Simulation summary

Crystal & Space group & Case & expt. & Functional & Remark & Result \\
\hline
B19 MoIr & No. 51 & - & band gap = 0 eV (a metal, no gap) & HSE & - & computed band-gap energy 0.00 eV \\
potassium sodium uranium chloride KNaUCl$_6$ & No. 8 & - & - & N12-SX & - & computed band-gap energy 3.08 eV \\
LaSH & No. 187 & - & - & WC & - & compression modulus 87 GPa \\
Mn2Ti3GaS8 & R-3m & on the lattice of Mn2Cr3GaS8 & - & GGA-PBEsol & - & transverse sound velocity v$_t$ of the polycrystalline aggregate 2.691 km/s; Debye temperature (elastic) 345.0 K \\
magnesium silver arsenide MgAg$_4$As$_2$ & No. 166 & - & - & PET-OMat-S (machine-learned potential) & - & atomic volume 18.8 Å^3/atom \\
magnesium mercury telluride MgHg$_2$Te$_3$ & No. 44 & - & - & HSEsol & - & computed band-gap energy 0.93 eV \\
Zn$_2$Si$_2$As$_3$Sb & No. 5 & - & - & HSE & - & computed smallest valence-to-conduction band gap at the same k-point 1.401 eV; orientationally averaged effective hole mass (harmonic average) 0.183 m_0 \\
calcium magnesium selenide CaMg$_5$Se$_6$ & No. 12 & - & - & GGA-PBEsol & - & orientationally averaged effective hole mass (harmonic average) 0.355 m_0; Voigt–Reuss–Hill shear modulus 40.56 GPa; Young's modulus (Voigt–Reuss–Hill average) 99.99 GPa; Poisson's ratio (Hill) 0.233; longitudinal wave velocity of the polycrystalline aggregate 5.283 km/s \\
Li$_5$NI$_2$ & No. 71 & lattice fixed to that of Li$_5$NBr$_2$ & - & GGA-PBEsol & - & computed band-gap energy 2.13 eV \\
HgN2 & C2/m & - & - & HSEsol+SOC & - & computed band-gap energy 1.36 eV \\
Sc$_3$In$_5$ intermetallic & No. 65 & - & - & DFT-LDA & doubtful: it includes the strain energy of another functional's geometry & formation energy per atom -0.46 eV atom⁻¹ \\
NiSiS$_2$Se & No. 12 & - & - & HSE & - & computed band-gap energy 2.25 eV \\